(0 1 0) CaPb₂Te₃ surface (Immm), slab thickness = 16.0 Å; r²SCAN+rVV10; theoretical lowest direct band-gap energy E_dir: 1.636 eV